First-principles data

Q: What does ωB97M-V/SMD//B3LYP-D4 with no outer waters give for the aqueous half-reaction [CrO3F]⁻ + 2 H2O + 3 H⁺ + 3 e⁻ ⇌ [CrF(OH)3(H2O)2]⁻ (remark: this method missed its lab check; the method's mean absolute error on like measurements is 0.49 V)?
A: The standard reduction potential vs SHE is 1.15 V.

Q: What does transition-state theory on ωB97M(2)//PBE0-D3(BJ) give for the gas-phase reaction SbMe3 + HF → SbMe2F + CH4 (remark: not checked against measurements; the barrier from the reactants' complex may be much higher)?
A: The log10 of the rate per molecule in s⁻¹ under 100 Pa of the co-reactant (200 °C) is -11.6, the log10 of the rate per molecule in s⁻¹ under 100 Pa of the co-reactant (300 °C) is -9.0 and the log10 of the rate per molecule in s⁻¹ under 100 Pa of the co-reactant (400 °C) is -7.2.

Task: estimate the r2SCAN+rVV10 result for the reaction Si-O + H2O → Si-OH + H-O of one molecule with one Si-O bond in glassy ZrSiO4 (at one 1.58 Å bond picked as typical, with the attacked Si bonded to 4 O, and the leaving O to 1 Si and 1 Zr at an angle of 140° to the bond, at the transition state) (remark: a learned potential made the glass; other bonds change too; the attacked bond doesn't fully break).
Answer: imaginary wavenumber with the rest of the glass held still 887 cm-1, distance from the attacked Si to the leaving O 1.72 Å, distance from the attacked Si to the molecule's O 1.76 Å, distance from the molecule's O to the transferred H 1.31 Å and distance from the leaving O to the transferred H 1.14 Å

Task: estimate the scalar-relativistic CCSD(T) result for a neutral Cs atom interacting with a neutral Pb atom in vacuum (lowest electronic state found, classical scattering by the repulsive part of the potential, by centre-of-mass energy) (remark: not checked against measurements).
Answer: momentum-transfer cross section (at 100 eV) 6.58 Å², momentum-transfer cross section (at 300 eV) 4.17 Å², momentum-transfer cross section (at 1000 eV) 2.40 Å² and momentum-transfer cross section (at 3000 eV) 1.33 Å²

Task: estimate the ωB97M-V//ωB97X-D3(BJ) result for the gas-phase dissociation HfF2(NMe2)2⁻ → HfF(NMe2)2 + F⁻ (remark: not checked against measurements; the ion is at best metastable; a dipole-bound anion wouldn't show in this basis).
Answer: dissociation energy at 0 K 3.49 eV

Q: What does r2SCAN+rVV10 give for the reaction Zr-O + H2 → Zr-H + H-O of one molecule with one Zr-O bond in glassy ZrO2 (at one 2.12 Å bond picked as typical, with the attacked Zr bonded to 7 O, and the leaving O to 3 Zr at angles of 107° and 108° to the bond, with the molecule beside it, before it reacts) (remark: a learned potential made the glass)?
A: The Bader charge of the attacked Zr is 2.66 e, the Bader charge of the leaving O is -1.31 e, the Bader charge of the molecule's attacking H is 0.00 e and the Bader charge of the transferred H is -0.01 e.

Task: estimate the scalar-relativistic r2SCAN result for a neutral K atom interacting with a neutral Ir atom in vacuum (lowest electronic state found).
Answer: highest occupied orbital energy (0.3 Å apart) -4.10 eV, highest occupied orbital energy (0.35 Å apart) -4.05 eV, highest occupied orbital energy (0.4 Å apart) -3.77 eV, highest occupied orbital energy (0.45 Å apart) -3.56 eV, highest occupied orbital energy (0.5 Å apart) -3.42 eV and highest occupied orbital energy (0.6 Å apart) -3.39 eV

Task: estimate the r2SCAN + Kubo-Greenwood on PBEsol geometries result for a random distribution of Ti on the Si sublattice of TiSi2 (titanium silicide) (#70) (2.9 per 100 lattice sites, or 4% of the Si sites, atoms at rest, averaged over directions) (remark: not checked against measurements).
Answer: residual resistivity 70.3 μΩ cm and residual resistivity per defect concentration 25 μΩ cm per % of sites

Q: What does r2SCAN give for interstitial silicon (Si_i) in zinc-blende GaP (#216) (in the lowest form on its migration path) (remark: a rival form or path lies close; not checked against measurements)?
A: The relaxation volume (charge +2, Fermi level at the valence band top) is 21.9 Å³ and the relaxation volume (charge +2, Fermi level at the conduction band bottom) is 15.8 Å³.

Task: estimate the PBE0-D3(BJ) result for the gas-phase reaction HfFCl3 → HfFCl2 + Cl.
Answer: Hf-Cl distance to the leaving ligand in the reactant 2.309 Å, total Wiberg-Mayer bond order to the leaving ligand 1.06, relaxed force constant of the bond that breaks 261 N/m, Bader charge on the leaving ligand in the reactant -0.62 e and electronic dissociation energy to unrelaxed fragments 531 kJ/mol

Task: estimate the PBEsol result for wurtzite-structure GaN containing 16.7 at.% magnesium and 16.7 at.% titanium relative to total cations (stress-free, one quasi-random Ga32Mg8Ti8N48 cell, uniform polarization reversal through the layered hexagonal structure) (remark: not checked against measurements).
Answer: switching barrier 231.7 meV per formula unit, energy of the reversed state relative to the start, with the dopants left in place 0.8 meV per formula unit and spontaneous polarization (half the charge switched along c) 127.0 μC/cm²

Q: What does rev-vdW-DF2//r2SCAN+rVV10 give for the reaction Zr* + 4 F* + 3 HCl(g) → Zr vacancy + ZrFCl3(g) + 3 HF(g) at a top Zr atom (originally bonded to 6 F) on β-ZrF4(100) (1.54 nm² cell) (remark: r2SCAN+rVV10 missed its lab check on which materials etch)?
A: The overall reaction energy per atom removed is 3.24 eV.

Task: estimate the transition-state theory on HSE06-D3(BJ)//r2SCAN+rVV10 result for the etch step (*N)SnF3 + HF(g) → *NH + SnF4(g) (HF breaking the last Sn-N back bond; once the site has reacted with 2 HF; Sn in place of the reacting Si atom; the site also has a dative bond to *NH; the site also has a dative bond to *NH2) on β-Si3N4(0001) (NH2: 6.0 nm⁻², NH: 6.0 nm⁻²) (1.50 nm² cell) (remark: r2SCAN+rVV10 missed its lab check on barriers; the products lie above the transition state).
Answer: log10 of the rate of crossing the barrier in s⁻¹ (from the gas at 1 Torr, per free site, 250 °C) -3.4, log10 of the rate of crossing the barrier in s⁻¹ (from the gas at 1 Torr, per free site, 600 °C) -1.0, log10 of the rate constant of crossing the barrier in s⁻¹ (from the adsorbed state, 25 °C) -9.0, log10 of the rate constant of crossing the barrier in s⁻¹ (from the adsorbed state, 250 °C) 0.1 and log10 of the rate constant of crossing the barrier in s⁻¹ (from the adsorbed state, 600 °C) 5.0

Q: What does PBEsol on r2SCAN geometries give for interstitial Co in amorphous Al2O3 (Fermi level at mid-gap) (remark: not checked against measurements; a learned potential made the glass)?
A: The most stable charge state is 2 e.

Task: estimate the r2SCAN-D4/SMD//B3LYP-D4 result for the aqueous reaction H2O + [SiH(OH)(BH3)(SiH3)]⁻ → [Si(OH)2(BH3)(SiH3)]⁻ + H2 (undissociated molecules at 1 mol/L in pure water, no explicit solvent) (remark: checked against only a few measurements).
Answer: Gibbs energy of reaction at 25 °C -78.7 kJ/mol

Q: What does r2SCAN with HSE06 band edges give for titanium-site zirconium (Zr_Ti) in tetragonal O3PbTi (#99) (with the pure elements as reservoirs) (remark: not checked against measurements)?
A: The formation energy with Fermi level in mid gap is -0.61 eV and the most stable charge with Fermi level in mid gap is 0.00 e.